Simulation summary

formula  symmetry  case  theory  remark  result
Au3Ag7  C2/m, #12  (100) surface plane, 7.9-Å-thick slab  PBEsol  -  work function 4.4 eV
Mn4FePtNi4  -  (110)-oriented slab, ≈9-Å-thick layer with the outermost Mn substituted by Pd, indices in the ordered crystal's lattice basis  PBEsol  -  mean distance to the nearest neighbour 2.443 Å; height between the outermost atoms 8.202 Å; distance from a replaced site to the nearest atom of the rest of the film 2.543 Å
osmium(IV) bromide (OsBr4)  Cmmm, #65  Fe_Os center, 1 out of 6  HSE06  -  theoretical widest gap near the Fermi level 0.751 eV; theoretical gap between filled and empty levels 0.091 eV; net spin moment of the cell 2 μB; largest spin moment on one atom 3.839 μB
Zr2WMoC4  P2/m, #10  -  r²SCAN  -  lattice constant a 5.524 Å; lattice constant b 3.188 Å; lattice constant c 5.539 Å
Ga5NP3As  R3m, #160  (11-20) surface plane, 7.5-Å-thick slab  r²SCAN  -  surface energy 0.6 J/m²
Ca2ScOsO6  P2_1/c, #14  (010) surface plane, 5.6-Å-thick slab  r²SCAN  not the ground state  surface energy 1.5 J/m²
ScInW2O8  P-3m1, #164  neutral V_O center (1-fold site), 36-atom supercell  HSE06  -  theoretical widest gap near the Fermi level 2.975 eV; theoretical gap between filled and empty levels 2.975 eV
ordered In0.5Ga0.5Te  P3m1, #156  2D sheet, 1 layer thick  PBEsol+D3  -  theoretical smallest direct gap 1.376 eV
Pt3NiAl5  P3m1, #156  -  PBEsol  -  lowest optical phonon at the zone centre (negative if imaginary) 34.57 cm⁻¹
Ta4Mo  I4/m, #87  (100) surface plane, 10.9-Å-thick slab  r²SCAN  -  theoretical band gap 0.0 eV
VIrGa  P-62m, #189  (10-10) surface plane, 18.6-Å-thick slab  PBEsol+DMFT  doubtful: the result may owe much to the strain of another method's geometry  largest lasting moment of a d shell in the paramagnet 0.848 μB; largest instantaneous moment of a d shell 2.104 μB; mass enhancement of the quasiparticles 1.403
Cd4ZnSTe4  R3m, #160  (11-20) surface plane, 8.9-Å-thick slab  Stillinger-Weber (force field)  -  surface energy 0.6 J/m²
Ga6Al4As5P3Sb2  C2, #5  -  PBEsol  -  formation energy -0.3 eV per atom
BaRhIn2  -  (001)-oriented slab, thickness ≈ 8 Å, Mg substituted for the outermost In  HSE06  -  theoretical band gap 0.0 eV
Zn3CdHg2O6  Cm, #8  -  PBEsol  doubtful: the gap is so narrow that the bands may be inverted  hole mass (harmonic mean over directions) 1.143 m_e
Nb4Cr4CN3  Amm2, #38  neutral O_i center, 24-atom supercell  r²SCAN  -  density of states within about 0.4 eV of the Fermi level 0.344 states/eV per atom
Hf3Cu4Si2  P-62m, #189  neutral Hf_Cu center (12-fold site), 27-atom supercell  PBEsol  -  density of states within about 0.4 eV of the Fermi level 0.451 states/eV per atom
wolframite-type nickel(II) molybdate  -  (001) surface plane, 9.7-Å-thick slab  HSE06  not the ground state  ionization potential 7.8 eV
NbMoTi2O8  C222, #21  -  r²SCAN  -  theoretical band gap 0.0 eV
ZrTi2SnSe8  C2/m, #12  neutral Sn_Ti center, 36-atom supercell  r2SCAN-L  -  density of states within about 0.4 eV of the Fermi level 0.243 states/eV per atom
LuPb2SbO6  C2/m, #12  neutral H_i center, 30-atom supercell  PBEsol  doubtful: the cell's symmetry or starting geometry may have kept it from a lower structure  net spin moment of the cell 1 μB; largest spin moment on one atom 0.417 μB
β-platinic oxide  Pnnm, #58  (110) surface plane, 6.4-Å-thick slab  BLYP  doubtful: it includes the strain energy of another functional's geometry  surface energy 0.9 J/m²
In2GaAl3P6  C2  neutral Al-on-In antisite (site 1 of 2), 36-atom cell  GW (G0W0@HSE06)  -  theoretical widest gap near the Fermi level 2.153 eV; theoretical gap between filled and empty levels 2.153 eV
Zr2NiZn3  -  (10-10)-oriented slab, ≈9-Å-thick layer with the outermost Zn substituted by Li, indices in the ordered crystal's lattice basis  BEEF-vdW  -  net magnetic moment 0.2 μB per atom
Pb4Se3Te  P4/mmm  (110) surface, 15.5 Å film  PBEsol  -  theoretical smallest direct gap 0.361 eV
ordered GaAs0.875Sb0.125  P3m1, #156  neutral As_i center, 48-atom supercell  HSE06  -  theoretical gap between filled and empty levels 0.000 eV
ScMoB2  Amm2, #38  neutral V_B center (8-fold site), 28-atom supercell  r²SCAN  -  largest shift of a host atom 0.162 Å
Mg2HgZnTe4  P3m1  (11-20) surface, 6.7 Å film  r²SCAN  -  ionization potential 5.7 eV
CsCl-type iron monosilicide  -  Bi_Si center, 1 out of 16  PBEsol  doubtful: the average over energy may be far from the value at the Fermi level itself, and can even change the other way  density of states within about 0.4 eV of the Fermi level 0.653 states/eV per atom
PdSe6Cl2  P21/c  neutral Pd vacancy, 36-atom cell  r2SCAN+rVV10  -  theoretical widest gap near the Fermi level 1.143 eV; theoretical gap between filled and empty levels 0.000 eV
HfTiNi2Cu2Ga2  P-4m2, #115  -  r²SCAN  -  lattice constant a 4.219 Å; lattice constant c 6.029 Å
Ra2CaPtO6  Fm-3m, #225  Cl_O center, 1 out of 24  HSE06  doubtful: the cell isn't fully relaxed  substitution energy -0.9 eV